Computed values

When one impact of a neutral 5 eV Cl atom on fluorinated monoclinic HfO2(-111) surface with 18.3 F atoms per nm² (incident along the normal, on a line that passes 1.14 Å from F 1.0 Å above the top and 1.30 Å from Hf 0.5 Å below the top, slab at 0 K, at the moment of the greatest force on the projectile) is calculated with PBEsol on r²SCAN geometries (remark: not checked against measurements; one trajectory, not a mean), the potential energy (relative to the slab at rest and the projectile far away) is 1.13 eV.
We ran r²SCAN+rVV10 on r²SCAN geometries on one impact of a neutral 14.3 eV Xe atom on clean (111)-oriented platinum surface (incident angle 45° (0° = normal), undeflected path 1.61 Å from one Pt and 1.20 Å from a second, both in the topmost layer, sample at 0 K, frame with the highest force on the projectile) (remark: not checked against measurements; one trajectory, not a mean) and found that its potential energy (relative to the slab at rest and the projectile far away) is 4.32 eV.
We ran DFT-r2SCAN on one impact of a neutral 14 eV Ar atom on graphite cut parallel to the (0001) plane (incident angle 45° (0° = normal), undeflected path 2.00 Å from one C and 1.01 Å from a second, both in the topmost layer, sample at 0 K, frame with the highest force on the projectile) (remark: not checked against measurements; one trajectory, not a mean) and found that its potential energy (relative to the slab at rest and the projectile far away) is 5.36 eV.
When one impact of a neutral 8 eV He atom on clean (100)-oriented tungsten surface (incident along the normal, on a line that passes 1.45 Å from W at the top and 1.35 Å from W 1.5 Å below the top, slab at 0 K, at the moment of the greatest force on the projectile) is calculated with r²SCAN+rVV10 on r²SCAN geometries (remark: not checked against measurements; one trajectory, not a mean), the potential energy (relative to the slab at rest and the projectile far away) is 3.15 eV.
When one impact of a neutral 25 eV Ar atom on Br-terminated Si(100)-(2×1) (one Br per dimer atom) (incident along the normal, aimed at a point 0.1 Å from the highest Si atom, on a line that passes 0.77 Å from Br 2.1 Å above the top and 0.10 Å from Si at the top, slab at 0 K, at the moment of the greatest force on the projectile) is calculated with PBEsol on r²SCAN geometries (remark: not checked against measurements; one trajectory, not a mean), the potential energy (relative to the slab at rest and the projectile far away) is 13.66 eV.
When one impact of a neutral 50 eV Ar atom on amorphous SiO2 surface with a free OH density of 1.4 nm⁻² (incident at 30° from the normal, on a line that passes 1.84 Å from O 1.0 Å below the top and 1.53 Å from O 2.8 Å below the top, slab at 0 K, at the moment of the greatest force on the projectile) is calculated with DFT-r2SCAN (remark: not checked against measurements; one trajectory, not a mean; a learned potential made the glass), the potential energy (relative to the slab at rest and the projectile far away) is 19.56 eV.
When one impact of a neutral 25 eV Ar atom on bare (100) face of Si0.5Ge0.5 reconstructed into a p(2×2) pattern of tilted dimers (incident along the normal, on a line that passes 0.68 Å from Ge 4.4 Å below the top and 1.25 Å from Si 5.8 Å below the top, slab at 0 K, at the moment of the greatest force on the projectile) is calculated with DFT-r2SCAN (remark: not checked against measurements; one trajectory, not a mean), the potential energy (relative to the slab at rest and the projectile far away) is 17.54 eV.
We ran PBEsol on r²SCAN geometries on one impact of a neutral 15 eV Ar atom on bare Cu(111) (incident along the normal, aimed at a point 0.1 Å from the highest Cu atom, on a line that passes 0.10 Å from Cu at the top and 1.36 Å from Cu 2.1 Å below the top, slab at 0 K, at the moment of the greatest force on the projectile) (remark: not checked against measurements; one trajectory, not a mean) and found that its potential energy (relative to the slab at rest and the projectile far away) is 9.57 eV.
When one impact of a neutral 25 eV Ar atom on Mo(110), with half a layer of O in threefold hollows (2×1) (incident along the normal, aimed at a point 0.1 Å from the highest Mo atom, on a line that passes 1.77 Å from O 1.1 Å above the top and 1.78 Å from O 1.1 Å above the top, slab at 0 K, at the moment of the greatest force on the projectile) is calculated with PBEsol on r²SCAN geometries (remark: not checked against measurements; one trajectory, not a mean), the potential energy (relative to the slab at rest and the projectile far away) is 16.37 eV.
When one impact of a neutral 25 eV Ar atom on rearranged NH2/NH-functionalized a-Si3N4 surface (incident along the normal, aimed at a point 0.1 Å from the highest Si atom, on a line that passes 0.60 Å from H 0.7 Å above the top and 0.66 Å from N at the top, slab at 0 K, at the moment of the greatest force on the projectile) is calculated with DFT-r2SCAN (remark: not checked against measurements; one trajectory, not a mean; a learned potential made the glass), the potential energy (relative to the slab at rest and the projectile far away) is 7.67 eV.